Calculated properties

According to r²SCAN, NbMo4 (C2/m) has a cell parameter a of 13.10 Å, a lattice constant b of 4.495 Å, a unit-cell edge length c of 2.756 Å, a volumetric mass density of 9.849 g cm⁻³, a mean nearest-neighbour distance of 2.719 Å and a conventional unit cell angle β of 97.92 deg. At the r2SCAN+rVV10 level, AlBN2 (Pmm2) shows a cell parameter a of 2.754 Å, a lattice constant b of 6.252 Å, a unit-cell edge length c of 4.990 Å, a volumetric mass density of 2.544 g cm⁻³, a mean nearest-neighbour distance of 1.534 Å and a min. Al–1NN distance of 1.727 Å.